Relaxed structures from a DFT study of a Si dangling bond (backed by three Si) near the interface of HfO2 on Si(001)

They can include metastable forms and reference structures, such as a clean host or a free molecule. Learned potentials proposed many of the starting structures, and made any amorphous part.

A reaction's end (H5Hf39O90SSi104, net moment 1 μB), relaxed in r2SCAN:
239
Lattice="10.8885 0 0 0 10.8885 0 -0.3885 -0.5417 31.6355" pbc="T T T"
O 1.385 9.386 0.191
O 1.221 4.264 0.272
Si 7.644 8.419 0.403
Si 0.178 10.482 0.384
Si 5.359 10.73 0.43
Si 2.397 3.146 0.542
Si 0.001 5.305 0.647
Si 5.768 5.077 0.728
Si 2.422 8.24 0.726
Si 7.346 3.294 0.883
Si 1.213 1.369 1.644
Si 9.336 9.515 1.699
Si 6.524 1.359 1.852
Si 9.291 4.119 1.92
Si 3.951 4.168 1.942
Si 6.68 6.86 1.915
Si 3.936 9.547 1.904
Si 1.147 6.806 2.021
Si 8.023 0.025 3.116
Si 10.713 2.667 3.123
Si 2.539 0.081 3.161
Si 10.627 8.212 3.229
Si 5.218 2.722 3.279
Si 2.581 5.489 3.308
Si 8.044 5.542 3.309
Si 5.284 8.183 3.258
Si 9.356 1.364 4.537
Si 1.179 4.055 4.539
Si 1.161 9.586 4.528
Si 6.673 9.569 4.545
Si 3.867 1.367 4.623
Si 6.63 4.118 4.579
Si 3.913 6.855 4.645
Si 9.377 6.864 4.675
Si 5.286 0.011 5.921
Si 10.696 0.02 5.927
Si 8 2.736 5.91
Si 10.749 5.443 5.936
Si 2.514 8.221 5.93
Si 2.52 2.739 5.959
Si 5.269 5.46 5.966
Si 7.986 8.222 5.968
Si 1.161 1.375 7.299
Si 6.636 1.377 7.293
Si 3.897 4.097 7.32
Si 9.363 4.093 7.276
Si 1.198 6.818 7.311
Si 6.632 6.839 7.303
Si 3.91 9.548 7.28
Si 9.353 9.557 7.326
Si 2.547 0.017 8.627
Si 8.01 5.467 8.623
Si 7.984 0.018 8.682
Si 5.27 2.727 8.665
Si 10.707 2.742 8.655
Si 2.551 5.461 8.691
Si 5.249 8.177 8.651
Si 10.707 8.171 8.668
Si 3.883 1.359 10.015
Si 9.359 1.389 10.021
Si 1.176 4.082 10.041
Si 6.655 4.119 9.982
Si 3.931 6.814 10.044
Si 9.351 6.793 10.03
Si 1.211 9.537 9.994
Si 6.597 9.528 10.026
Si -0.136 0.025 11.342
Si 5.22 -0.004 11.386
Si 2.537 2.711 11.401
Si 8.011 2.784 11.352
Si 5.3 5.43 11.383
Si 10.716 5.443 11.411
Si 7.938 8.121 11.367
Si 2.556 8.183 11.372
Si 6.577 1.456 12.631
Si 9.351 9.524 12.591
Si 3.934 4.062 12.731
Si 1.238 6.797 12.732
Si 1.189 1.353 12.799
Si 9.36 4.088 12.8
Si 6.619 6.757 12.813
Si 3.877 9.513 12.795
Si 7.982 0.072 13.812
Si 10.682 8.171 13.962
Si 5.265 2.718 14.138
Si 2.643 5.439 14.103
Si 5.21 8.107 14.148
Si 2.535 -0.006 14.197
Si -0.133 2.751 14.175
Si 7.99 5.393 14.211
Si 6.68 9.614 15.149
Si 9.235 1.341 15.309
Si 9.467 6.782 15.415
Si 1.115 9.437 15.432
Si 1.311 4.11 15.522
Si 3.959 1.32 15.568
Si 6.592 4.039 15.611
Si 3.919 6.744 15.651
Si 8.102 8.352 16.428
Si 10.317 -0.277 16.554
Si 0.336 5.88 16.723
Si 1.977 7.638 16.667
Si 5.55 -0.004 16.75
Si 7.675 2.307 16.797
Si 2.909 2.974 16.897
Si 5.142 5.213 17.109
O 9.168 9.496 17.193
O 6.628 1.121 17.334
O 6.962 7.653 17.312
O 4.029 4.028 17.581
O 10.579 0.427 18.02
H 8.371 2.851 17.99
O 4.999 9.893 17.954
H 2.151 8.074 18.071
O -0.015 5.416 18.23
O 2.355 2.327 18.296
O 5.741 5.755 18.538
Hf 5.979 7.986 19.037
Hf 9.224 10.216 19.303
O 7.725 8.955 19.395
Hf 0.992 1.381 19.454
O 1.671 10.28 19.524
O 3.91 7.874 19.565
Hf 3.675 9.981 19.688
O 10.567 2.82 19.777
O 8.568 6.126 19.833
O 8.074 0.879 19.88
O 4.317 1.046 19.927
O 5.968 2.995 20.02
Hf 10.107 4.837 19.962
Hf 3.929 3.154 20.18
O 10.122 8.721 20.279
Hf 6.828 4.94 20.44
O 2.475 4.54 20.472
O 5.494 9.714 20.605
O 8.497 3.754 20.652
O 10.483 0.357 20.776
Hf 6.234 0.895 20.764
O 6.521 7.118 20.757
O 4.811 5.044 21.038
O 2.078 1.948 21.062
Hf 3.332 6.6 21.12
Hf 8.397 7.831 21.168
Hf 9.204 1.988 21.375
O 0.344 5.247 21.534
Hf 0.856 9.549 21.459
O 1.516 7.616 21.56
O 2.947 10.043 21.618
O 7.647 9.848 21.869
O 7.305 1.923 22.183
O 4.041 2.862 22.218
Hf 1.663 3.784 22.276
O 4.415 7.652 22.317
O 9.135 6.31 22.404
O 6.896 4.902 22.491
O 5.246 0.442 22.634
O -0.225 2.798 22.552
Hf 3.203 0.839 22.725
Hf 5.718 9.08 22.729
O 10.181 8.695 22.823
O 3.029 5.423 22.91
Hf 0.156 6.73 22.989
O 1.07 -0.283 23.248
Hf 5.004 4.51 23.201
O 7.428 7.93 23.25
O 9.221 0.744 23.39
O 2.045 2.225 23.669
Hf 8.633 9.723 23.713
O 0.865 5.01 24.049
Hf 7.841 5.971 24.011
Hf 0.212 1.444 24.069
Hf 6.8 1.46 24.099
O 1.633 7.708 24.322
O 5.927 3.202 24.407
O 6.702 10.33 24.402
O 3.304 -0.277 24.483
O 5.734 5.964 24.503
O 4.988 8.568 24.739
O 9.937 6.612 24.835
Hf 2.615 5.976 24.928
O 3.659 4.229 25.042
O 8.55 4.373 25.21
Hf 1.671 9.542 25.253
O 0.274 2.825 25.526
O 5.172 1.28 25.598
O 8.888 9.567 25.699
O 0.721 0.35 25.776
O 8.008 1.486 25.766
Hf 10.521 4.759 25.776
O 7.657 6.999 25.839
Hf 4.785 10.237 25.89
Hf 5.681 7.227 26.085
Hf 4.435 2.988 26.324
O 1.415 5.628 26.524
O 3.663 6.813 26.463
Hf 9.413 7.7 26.581
O 0.364 8.642 26.729
O 3.064 9.456 26.781
Hf 7.825 3.267 26.876
O 5.959 4.172 26.889
O 6.258 9.189 27.03
Hf 8.017 -0.174 27.279
Hf 0.546 1.789 27.323
O 2.588 2.639 27.286
O 9.804 3.325 27.367
O 9.9 5.922 27.524
O 4.506 0.287 27.939
O 9.841 0.456 27.861
O 7.122 1.677 28.026
Hf 2.326 6.621 28.096
O 6.139 6.724 28.102
O 8.899 8.854 28.202
O 1.452 0.169 28.535
O 3.713 5.273 28.623
O 7.825 4.333 28.733
Hf -0.04 9.653 28.652
O 4.769 2.934 28.794
Hf 3.147 9.888 28.814
Hf 5.866 4.886 28.883
O 0.657 2.922 29.024
O 1.674 8.413 28.999
Hf 2.595 3.583 29.115
Hf 10.117 4.541 29.083
O 6.971 -0.457 29.185
O 1.245 5.304 29.165
Hf 6.413 8.463 29.171
Hf 5.635 1.135 29.267
O 4.435 8.443 29.262
H 9.387 1.363 29.492
S 9.429 2.22 30.534
O 7.497 7.37 30.521
O 10.229 10.127 30.482
O 4.422 -0.031 30.646
H 8.067 2.258 30.709
O 2.797 2.468 30.764
O 5.335 4.941 30.799
O 9.867 5.318 30.907
H 2.68 6.996 31.218
O 6.108 9.06 31.6

A reaction's end (H5Hf39O90SSi104, net moment 1 μB), relaxed in r2SCAN:
239
Lattice="10.8885 0 0 0 10.8885 0 -0.3885 -0.5417 31.6355" pbc="T T T"
O 1.4 9.386 0.189
O 1.233 4.208 0.288
Si 7.687 8.426 0.374
Si 0.198 10.485 0.395
Si 5.389 10.732 0.422
Si 2.428 3.103 0.522
Si 7.509 3.076 0.556
Si 5.904 5.048 0.709
Si 0.005 5.234 0.653
Si 2.442 8.234 0.701
Si 1.246 1.35 1.658
Si 9.372 9.5 1.702
Si 6.602 1.34 1.837
Si 4.043 4.109 1.889
Si 6.753 6.852 1.901
Si 3.968 9.526 1.886
Si 9.339 4.128 2.013
Si 1.183 6.77 1.987
Si 8.063 0 3.12
Si 10.755 2.64 3.148
Si 2.575 0.048 3.16
Si 5.315 8.155 3.237
Si 10.666 8.173 3.211
Si 5.278 2.673 3.26
Si 2.646 5.451 3.256
Si 8.061 5.534 3.342
Si 9.394 1.331 4.548
Si 1.242 4.039 4.531
Si 6.709 9.538 4.535
Si 1.194 9.553 4.52
Si 3.916 1.339 4.609
Si 6.652 4.083 4.583
Si 3.95 6.822 4.623
Si 9.425 6.845 4.683
Si 5.32 -0.021 5.914
Si 10.732 -0.016 5.929
Si 8.036 2.709 5.91
Si 10.797 5.416 5.93
Si 2.548 8.186 5.916
Si 2.567 2.709 5.951
Si 5.295 5.432 5.961
Si 8.018 8.197 5.966
Si 1.199 1.349 7.29
Si 6.667 1.349 7.289
Si 3.928 4.072 7.321
Si 9.401 4.069 7.268
Si 1.234 6.794 7.31
Si 6.662 6.811 7.296
Si 3.941 9.518 7.27
Si 9.384 9.531 7.328
Si 2.577 -0.011 8.62
Si 10.74 2.715 8.648
Si 8.041 5.441 8.616
Si 5.278 8.149 8.646
Si 8.012 -0.007 8.682
Si 5.3 2.7 8.661
Si 2.58 5.434 8.692
Si 10.736 8.144 8.667
Si 3.908 1.334 10.011
Si 9.386 1.368 10.017
Si 1.2 4.059 10.039
Si 6.683 4.096 9.978
Si 3.957 6.791 10.042
Si 9.376 6.769 10.027
Si 1.237 9.515 9.991
Si 6.621 9.504 10.023
Si -0.112 0.002 11.34
Si 8.035 2.76 11.349
Si 5.242 -0.027 11.383
Si 2.561 2.686 11.397
Si 5.324 5.407 11.38
Si 10.737 5.419 11.409
Si 7.961 8.098 11.363
Si 2.579 8.161 11.37
Si 6.596 1.437 12.629
Si 9.37 9.504 12.588
Si 3.953 4.042 12.728
Si 1.256 6.779 12.729
Si 1.209 1.332 12.796
Si 9.378 4.069 12.798
Si 6.638 6.737 12.811
Si 3.896 9.494 12.793
Si 7.997 0.05 13.81
Si 10.699 8.153 13.961
Si 5.282 2.7 14.138
Si 2.657 5.419 14.099
Si 5.228 8.088 14.145
Si 2.553 -0.026 14.197
Si -0.117 2.731 14.171
Si 8.006 5.373 14.211
Si 6.69 9.598 15.152
Si 9.248 1.324 15.304
Si 9.477 6.77 15.414
Si 1.128 9.423 15.434
Si 1.319 4.096 15.518
Si 3.971 1.307 15.569
Si 6.604 4.024 15.614
Si 3.931 6.728 15.644
Si 8.112 8.339 16.434
Si 10.328 10.599 16.558
Si 0.344 5.868 16.723
Si 1.99 7.622 16.664
Si 5.557 -0.017 16.753
Si 7.689 2.291 16.794
Si 2.912 2.961 16.895
Si 5.144 5.202 17.107
O 9.179 9.483 17.196
O 6.644 1.103 17.329
O 6.972 7.643 17.32
O 4.028 4.019 17.569
O 10.58 0.426 18.019
H 8.393 2.83 17.983
O 5 9.885 17.959
H 2.17 8.056 18.067
O -0.016 5.412 18.229
O 2.344 2.319 18.288
O 5.731 5.753 18.535
Hf 5.965 7.989 19.032
Hf 9.217 10.224 19.302
O 7.706 8.973 19.396
Hf 0.985 1.39 19.461
O 1.66 10.285 19.533
O 3.898 7.876 19.573
Hf 3.663 9.986 19.699
O 10.562 2.83 19.782
O 8.562 6.14 19.837
O 8.069 0.889 19.875
O 4.317 1.049 19.924
O 5.96 3.006 20.022
Hf 10.098 4.849 19.966
Hf 3.928 3.156 20.209
O 10.103 8.733 20.292
Hf 6.815 4.946 20.443
O 2.464 4.542 20.484
O 5.475 9.713 20.616
O 8.489 3.766 20.655
O 6.505 7.121 20.745
O 10.472 0.368 20.775
Hf 6.232 0.878 20.766
O 2.074 1.955 21.071
O 4.799 5.048 21.052
Hf 3.323 6.606 21.136
Hf 8.373 7.844 21.166
Hf 9.193 1.997 21.378
O 0.33 5.269 21.539
Hf 0.844 9.566 21.47
O 1.507 7.633 21.576
O 2.937 10.057 21.628
O 7.612 9.888 21.874
O 7.288 1.929 22.175
O 4.041 2.861 22.242
Hf 1.642 3.8 22.283
O 4.403 7.662 22.328
O 9.12 6.34 22.408
O 6.883 4.932 22.492
O 5.225 0.449 22.643
O -0.241 2.816 22.554
Hf 3.177 0.853 22.745
Hf 5.687 9.104 22.75
O 10.169 8.724 22.837
O 3.018 5.423 22.928
Hf 0.142 6.755 22.999
O 1.058 -0.254 23.25
Hf 5.001 4.515 23.225
O 7.404 7.959 23.24
O 9.213 0.758 23.375
O 2.021 2.249 23.681
Hf 8.61 9.749 23.71
Hf 7.816 6.005 24.007
Hf 0.191 1.466 24.083
Hf 6.76 1.476 24.082
O 0.842 5.027 24.054
O 1.617 7.718 24.344
O 5.992 3.247 24.409
O 6.676 10.344 24.426
O 3.268 -0.263 24.499
O 5.699 5.997 24.502
O 9.912 6.644 24.837
O 4.949 8.596 24.756
Hf 2.599 5.975 24.944
O 3.647 4.224 25.08
O 8.527 4.414 25.193
Hf 1.637 9.558 25.273
O 0.224 2.843 25.538
O 5.103 1.326 25.568
O 7.994 1.507 25.734
O 8.872 9.596 25.695
O 0.682 0.371 25.791
Hf 10.492 4.783 25.77
O 7.622 7.033 25.836
Hf 4.745 10.274 25.908
Hf 5.645 7.253 26.09
Hf 4.355 2.977 26.407
O 1.382 5.643 26.53
O 3.638 6.81 26.489
Hf 9.376 7.737 26.578
Hf 7.754 3.296 26.813
O 0.331 8.661 26.751
O 3.029 9.458 26.791
O 5.899 4.215 26.867
O 6.228 9.225 27.04
Hf 7.978 -0.133 27.258
O 2.466 2.691 27.316
Hf 0.445 1.809 27.359
O 9.726 3.348 27.351
O 9.858 5.952 27.514
O 4.423 0.336 27.928
O 9.78 0.477 27.874
O 7.021 1.706 27.946
Hf 2.273 6.656 28.107
O 6.107 6.754 28.109
O 8.846 8.879 28.204
O 1.403 0.199 28.54
O 4.677 2.978 28.703
O 7.78 4.348 28.704
O 3.636 5.318 28.712
Hf -0.084 9.693 28.659
Hf 5.815 4.909 28.847
Hf 3.117 9.919 28.829
Hf 10.016 4.572 29.042
O 1.64 8.444 29.013
O 0.506 2.955 29.081
Hf 2.47 3.624 29.127
O 6.938 -0.398 29.186
O 1.149 5.346 29.154
Hf 6.409 8.504 29.167
Hf 5.599 1.197 29.26
O 4.429 8.491 29.256
H 8.414 0.948 30.309
O 7.538 7.395 30.49
O 10.22 10.148 30.505
O 4.415 -0.03 30.655
O 2.769 2.442 30.714
O 5.41 4.919 30.796
O 9.798 5.186 30.93
S 8.865 2.039 30.969
H 6.068 2.293 30.992
H 2.694 7.003 31.182
O 6.127 9.049 31.578

A reaction's end (H5Hf39O90SSi104, net moment 1 μB), relaxed in r2SCAN:
239
Lattice="10.8885 0 0 0 10.8885 0 -0.3885 -0.5417 31.6355" pbc="T T T"
O 1.36 9.357 0.175
O 1.166 4.185 0.267
Si 7.638 8.401 0.393
Si 0.173 10.465 0.394
Si 5.361 10.721 0.427
Si 2.395 3.123 0.541
Si 5.792 5.04 0.712
Si 10.872 5.267 0.654
Si 2.414 8.222 0.711
Si 7.376 3.245 0.781
Si 1.223 1.346 1.662
Si 9.329 9.495 1.697
Si 6.535 1.354 1.833
Si 9.27 4.095 1.919
Si 3.96 4.151 1.926
Si 6.677 6.836 1.904
Si 3.931 9.529 1.89
Si 1.148 6.778 2.005
Si 8.017 0.01 3.108
Si 10.706 2.652 3.123
Si 2.543 0.05 3.169
Si 5.28 8.162 3.244
Si 10.626 8.184 3.216
Si 5.219 2.697 3.261
Si 2.586 5.468 3.297
Si 8.034 5.521 3.306
Si 9.352 1.343 4.533
Si 1.179 4.04 4.533
Si 1.155 9.559 4.524
Si 6.668 9.551 4.535
Si 3.87 1.353 4.617
Si 6.621 4.095 4.57
Si 3.913 6.837 4.637
Si 9.374 6.842 4.667
Si 5.284 -0.006 5.915
Si 10.694 0 5.922
Si 7.997 2.719 5.904
Si 10.749 5.427 5.931
Si 2.514 8.201 5.926
Si 2.518 2.722 5.953
Si 5.267 5.441 5.96
Si 7.983 8.204 5.958
Si 1.159 1.358 7.293
Si 6.634 1.36 7.288
Si 3.894 4.081 7.315
Si 9.361 4.077 7.269
Si 1.197 6.801 7.308
Si 6.631 6.822 7.296
Si 3.908 9.532 7.275
Si 9.349 9.539 7.32
Si 2.546 0.002 8.622
Si 10.705 2.727 8.65
Si 8.009 5.452 8.618
Si 5.249 8.161 8.646
Si 7.982 0.003 8.678
Si 5.269 2.712 8.66
Si 2.55 5.445 8.689
Si 10.705 8.156 8.664
Si 3.882 1.345 10.011
Si 9.357 1.376 10.018
Si 1.174 4.068 10.037
Si 6.654 4.105 9.978
Si 3.93 6.8 10.04
Si 9.35 6.779 10.026
Si 1.21 9.524 9.991
Si 6.596 9.514 10.023
Si -0.135 0.013 11.339
Si 8.011 2.772 11.349
Si 5.22 -0.016 11.383
Si 2.537 2.698 11.398
Si 5.3 5.418 11.38
Si 10.716 5.431 11.408
Si 7.939 8.109 11.363
Si 2.557 8.171 11.37
Si 6.577 1.446 12.629
Si 9.351 9.512 12.588
Si 3.934 4.051 12.729
Si 1.238 6.787 12.729
Si 1.189 1.342 12.796
Si 9.36 4.078 12.797
Si 6.619 6.746 12.811
Si 3.878 9.503 12.793
Si 7.983 0.062 13.81
Si 10.684 8.162 13.96
Si 5.266 2.71 14.137
Si 2.644 5.43 14.101
Si 5.213 8.099 14.146
Si 2.537 -0.015 14.196
Si -0.131 2.742 14.173
Si 7.991 5.384 14.21
Si 6.68 9.606 15.151
Si 9.237 1.332 15.306
Si 9.467 6.776 15.415
Si 1.117 9.429 15.432
Si 1.311 4.103 15.521
Si 3.961 1.314 15.569
Si 6.594 4.032 15.612
Si 3.921 6.736 15.648
Si 8.107 8.348 16.431
Si 10.321 -0.281 16.557
Si 0.337 5.874 16.722
Si 1.98 7.63 16.666
Si 5.552 -0.009 16.751
Si 7.679 2.3 16.794
Si 2.91 2.97 16.897
Si 5.143 5.21 17.11
O 9.172 9.493 17.197
O 6.633 1.114 17.334
O 6.968 7.652 17.32
O 4.029 4.025 17.58
O 10.584 0.427 18.022
H 8.382 2.84 17.985
O 5.003 9.892 17.96
H 2.157 8.063 18.07
O -0.015 5.415 18.231
O 2.353 2.326 18.295
O 5.739 5.756 18.538
Hf 5.979 7.991 19.037
Hf 9.225 10.222 19.306
O 7.723 8.965 19.4
Hf 0.993 1.387 19.459
O 1.673 10.286 19.531
O 3.911 7.881 19.572
Hf 3.677 9.989 19.696
O 10.57 2.827 19.782
O 8.573 6.136 19.84
O 8.078 0.887 19.882
O 4.322 1.053 19.93
O 5.971 3.003 20.024
Hf 10.11 4.846 19.967
Hf 3.934 3.161 20.19
O 10.121 8.731 20.288
Hf 6.83 4.947 20.443
O 2.478 4.548 20.478
O 5.494 9.721 20.613
O 8.5 3.762 20.655
O 10.485 0.365 20.78
Hf 6.239 0.898 20.768
O 6.521 7.123 20.755
O 4.814 5.051 21.046
O 2.083 1.957 21.066
Hf 3.337 6.609 21.129
Hf 8.394 7.84 21.171
Hf 9.207 1.996 21.379
O 0.347 5.261 21.54
Hf 0.859 9.562 21.467
O 1.521 7.628 21.569
O 2.95 10.054 21.626
O 7.645 9.866 21.875
O 7.307 1.932 22.185
O 4.047 2.868 22.227
Hf 1.664 3.797 22.281
O 4.419 7.661 22.325
O 9.14 6.327 22.411
O 6.9 4.917 22.495
O 5.247 0.452 22.642
O -0.223 2.811 22.556
Hf 3.202 0.851 22.734
Hf 5.715 9.095 22.74
O 10.187 8.713 22.834
O 3.034 5.43 22.919
Hf 0.161 6.746 22.995
Hf 5.01 4.518 23.211
O 1.074 -0.264 23.253
O 7.428 7.945 23.251
O 9.225 0.756 23.392
O 2.045 2.24 23.675
Hf 8.634 9.737 23.715
Hf 7.844 5.988 24.013
Hf 0.213 1.46 24.076
Hf 6.796 1.47 24.097
O 0.869 5.025 24.055
O 1.637 7.722 24.333
O 5.951 3.22 24.414
O 6.704 10.341 24.414
O 3.303 -0.263 24.492
O 5.734 5.98 24.506
O 4.985 8.586 24.748
O 9.943 6.63 24.841
Hf 2.62 5.988 24.937
O 3.664 4.238 25.058
O 8.557 4.392 25.206
Hf 1.67 9.558 25.263
O 0.275 2.842 25.533
O 5.161 1.299 25.599
O 8.891 9.581 25.703
O 0.714 0.366 25.784
O 8.008 1.496 25.763
Hf 10.527 4.777 25.778
O 7.661 7.015 25.843
Hf 4.781 10.255 25.902
Hf 5.683 7.242 26.088
Hf 4.424 2.994 26.35
O 1.42 5.644 26.534
O 3.665 6.834 26.47
Hf 9.417 7.719 26.586
O 0.367 8.661 26.741
O 3.062 9.481 26.792
Hf 7.814 3.285 26.853
O 5.951 4.188 26.887
O 6.26 9.201 27.035
Hf 8.011 -0.167 27.277
Hf 0.533 1.807 27.334
O 2.571 2.654 27.299
O 9.792 3.338 27.367
O 9.905 5.939 27.527
O 9.831 0.474 27.876
O 4.517 0.307 27.957
O 7.123 1.691 28.02
Hf 2.334 6.647 28.106
O 6.136 6.737 28.102
O 8.908 8.87 28.21
O 1.448 0.19 28.54
O 3.706 5.283 28.625
O 7.819 4.345 28.717
Hf -0.038 9.671 28.667
O 4.764 2.945 28.783
Hf 3.152 9.919 28.829
Hf 5.862 4.898 28.88
O 0.633 2.948 29.037
O 1.671 8.439 29.011
Hf 2.579 3.599 29.122
Hf 10.119 4.561 29.073
O 6.968 -0.449 29.184
O 1.242 5.33 29.175
O 4.417 8.442 29.247
Hf 6.397 8.473 29.177
Hf 5.658 1.159 29.29
H 9.3 1.331 29.445
S 9.004 2.243 30.409
O 7.498 7.365 30.507
O 10.236 10.191 30.499
O 4.418 -0.038 30.643
O 2.787 2.462 30.757
O 5.329 4.946 30.794
O 9.851 5.28 30.913
H 9.966 1.781 31.227
H 2.675 6.987 31.198
O 6.097 9.04 31.582

A reaction's end (H5Hf39O90SSi104, net moment 1 μB), relaxed in r2SCAN:
239
Lattice="10.8885 0 0 0 10.8885 0 -0.3885 -0.5417 31.6355" pbc="T T T"
O 6.661 9.786 0.011
O 1.411 9.357 0.094
O 1.33 4.366 0.215
Si 7.702 8.503 0.38
Si 0.204 10.422 0.357
Si 5.546 0.035 0.495
Si 2.423 3.162 0.499
H 10.742 2.056 0.6
Si 0.032 5.292 0.614
Si 5.926 5.01 0.74
Si 2.512 8.29 0.682
Si 7.62 3.277 0.921
Si 1.028 1.499 1.478
Si 9.399 9.513 1.746
Si 4.014 9.655 1.841
Si 4.042 4.131 1.907
Si 6.738 6.895 1.877
Si 6.672 1.448 1.995
Si 1.214 6.838 1.954
Si 9.438 4.176 2.052
Si 8.127 0.045 3.186
Si 2.59 0.099 3.17
Si 2.655 5.5 3.249
Si 5.329 8.233 3.219
Si 10.715 8.212 3.238
Si 10.803 2.711 3.257
Si 5.277 2.755 3.345
Si 8.103 5.613 3.331
Si 1.225 9.609 4.54
Si 3.911 1.39 4.644
Si 9.433 1.381 4.615
Si 1.292 4.103 4.588
Si 6.69 4.173 4.608
Si 3.967 6.885 4.609
Si 6.728 9.583 4.555
Si 9.444 6.901 4.705
Si 5.337 0.025 5.935
Si 8.05 2.768 5.941
Si 2.575 8.233 5.933
Si 10.774 0.032 5.973
Si 2.598 2.766 6.005
Si 5.318 5.511 5.976
Si 10.812 5.47 5.963
Si 8.042 8.25 5.993
Si 1.226 1.401 7.334
Si 6.682 1.4 7.313
Si 3.967 4.133 7.348
Si 9.422 4.117 7.301
Si 1.254 6.846 7.334
Si 6.684 6.869 7.326
Si 3.962 9.562 7.294
Si 9.406 9.581 7.356
Si 8.056 5.485 8.645
Si 2.601 0.03 8.653
Si 8.031 0.043 8.706
Si 5.323 2.75 8.692
Si 10.757 2.76 8.683
Si 2.6 5.482 8.715
Si 5.298 8.198 8.677
Si 10.754 8.189 8.695
Si 3.929 1.38 10.038
Si 9.403 1.411 10.048
Si 6.704 4.136 10.011
Si 1.254 9.555 10.02
Si 1.222 4.103 10.067
Si 3.976 6.832 10.069
Si 9.393 6.811 10.052
Si 6.641 9.552 10.051
Si -0.098 0.039 11.368
Si 5.261 0.019 11.41
Si 2.577 2.725 11.427
Si 8.053 2.798 11.381
Si 5.337 5.44 11.409
Si -0.137 5.457 11.435
Si 7.974 8.134 11.389
Si 2.593 8.194 11.398
Si 9.381 9.538 12.612
Si 6.614 1.475 12.662
Si 1.223 1.369 12.823
Si 3.97 4.073 12.765
Si 9.392 4.106 12.826
Si 1.272 6.806 12.758
Si 6.652 6.767 12.838
Si 3.912 9.531 12.81
Si 8.004 0.076 13.84
Si 10.708 8.181 13.979
Si 2.663 5.438 14.138
Si 2.572 0.007 14.216
Si 5.305 2.734 14.178
Si -0.109 2.763 14.195
Si 8.013 5.398 14.244
Si 5.232 8.116 14.16
Si 6.694 9.614 15.175
Si 9.249 1.363 15.323
Si 9.492 6.793 15.434
Si 1.144 9.45 15.44
Si 3.996 1.325 15.595
Si 1.326 4.102 15.56
Si 6.618 4.057 15.672
Si 3.938 6.763 15.665
Si 8.12 8.356 16.448
Si 10.353 -0.249 16.548
Si 0.349 5.884 16.749
Si 1.99 7.648 16.679
Si 5.569 -0.017 16.789
Si 7.694 2.304 16.84
Si 2.933 2.964 16.927
Si 5.135 5.244 17.143
O 9.197 9.515 17.19
O 6.668 1.093 17.358
O 7.001 7.677 17.371
O 4.003 4.078 17.56
O 10.617 0.456 18.017
H 8.416 2.824 18.026
O 5.007 9.876 18.003
H 2.159 8.102 18.077
O 2.438 2.252 18.322
O -0.029 5.424 18.256
O 5.681 5.836 18.584
Hf 5.955 7.958 19.072
Hf 9.26 10.213 19.26
O 7.698 9.004 19.442
Hf 1.024 1.389 19.487
O 1.665 10.267 19.52
O 3.846 7.803 19.59
O 5.966 3.219 19.748
Hf 3.636 9.93 19.702
O 10.602 2.833 19.826
O 8.504 6.153 19.805
O 8.092 0.841 19.905
Hf 10.052 4.835 19.964
O 4.487 0.934 20.075
O 10.137 8.699 20.2
Hf 4.074 3.067 20.281
O 2.522 4.41 20.48
Hf 6.787 4.934 20.47
O 5.41 9.495 20.633
O 8.472 3.746 20.676
O 10.493 0.343 20.762
Hf 6.346 0.479 20.898
O 6.491 7.172 20.897
O 2.167 1.88 21.092
Hf 3.209 6.441 21.064
Hf 8.448 7.813 21.14
O 4.803 4.996 21.156
Hf 9.163 1.966 21.381
O 0.363 5.221 21.484
O 1.461 7.572 21.547
Hf 0.834 9.518 21.454
O 2.903 10.033 21.639
O 7.54 9.848 21.896
O 7.211 1.844 22.16
Hf 1.589 3.694 22.249
O 4.318 2.66 22.31
O 9.098 6.24 22.346
O 4.206 7.476 22.349
O 6.882 4.807 22.536
O -0.265 2.76 22.566
O 10.053 8.624 22.698
Hf 5.621 8.73 22.655
O 5.325 0.092 22.776
Hf 3.307 0.773 22.791
O 2.989 5.232 22.916
Hf 0.119 6.671 22.984
O 9.212 0.687 23.266
Hf 5.009 4.424 23.307
O 7.45 7.943 23.303
O 0.899 10.437 23.308
O 2.018 2.12 23.624
Hf 8.629 9.7 23.678
O 0.795 4.942 24.005
Hf 7.791 5.968 23.979
Hf 0.176 1.373 24.076
Hf 6.723 1.486 24.104
O 1.572 7.596 24.309
O 5.651 6.016 24.432
O 3.172 10.422 24.427
O 6.198 3.292 24.663
O 5.062 8.601 24.669
O 9.88 6.619 24.787
Hf 2.585 5.844 24.917
O 6.813 -0.362 24.951
O 3.679 4.113 25.088
O 8.55 4.426 25.1
O 4.789 1.344 25.169
Hf 1.544 9.452 25.225
O 0.233 2.784 25.508
O 8.201 1.637 25.578
O 9.012 9.507 25.604
Hf 10.469 4.702 25.732
O 0.679 0.314 25.788
Hf 4.732 10.291 25.77
O 7.569 6.924 25.871
Hf 5.598 7.22 26.12
O 3.584 6.756 26.437
Hf 4.371 2.859 26.479
O 1.352 5.534 26.475
Hf 7.607 3.385 26.627
Hf 9.344 7.649 26.56
O 3.026 9.347 26.691
O 0.32 8.546 26.772
Hf 7.862 -0.104 26.902
O 5.735 4.366 26.868
O 6.119 9.142 26.994
Hf 0.345 1.774 27.332
O 2.428 2.694 27.328
O 9.623 3.31 27.279
O 6.57 1.735 27.368
O 9.839 5.889 27.456
O 9.673 0.428 27.75
O 4.3 0.425 27.756
Hf 2.139 6.609 28.05
O 8.767 8.8 28.142
O 5.972 6.833 28.175
O 1.298 0.174 28.496
O 7.691 4.366 28.578
Hf -0.229 9.691 28.612
Hf 3.007 9.89 28.602
O 4.637 3.008 28.736
Hf 5.725 4.949 28.844
O 3.526 5.359 28.77
O 6.96 -0.275 28.872
Hf 9.913 4.519 28.985
O 1.623 8.409 28.96
Hf 5.566 1.2 29.132
O 0.398 2.918 29.057
Hf 2.379 3.621 29.123
O 1.025 5.319 29.101
Hf 6.455 8.615 29.1
O 4.51 8.864 29.38
S 7.826 2.152 30.495
O 7.525 7.497 30.484
O 10.144 10.124 30.49
O 2.719 2.426 30.679
O 4.744 0.344 30.797
H 8.287 0.924 30.815
O 5.46 4.81 30.802
O 9.717 5.094 30.897
H 2.788 7.031 31.193
